Computed values

C13H14Cl2SiZr (P-1) by r2SCAN+rVV10 => elastic constant (C44) 9.2 GPa, elastic constant (C55) 9.8 GPa, elastic constant (C66) 8.6 GPa, elastic constant (C14) -0.5 GPa, elastic constant (C15) 0.7 GPa, elastic constant (C16) 1.9 GPa
C13H22B2N2Zn (P-1) by r2SCAN+rVV10 => elastic constant (C24) -0.2 GPa, elastic constant (C25) -0.5 GPa, elastic constant (C26) 3.6 GPa, elastic constant (C34) -0.8 GPa, elastic constant (C35) -0.8 GPa, elastic constant (C36) -1.8 GPa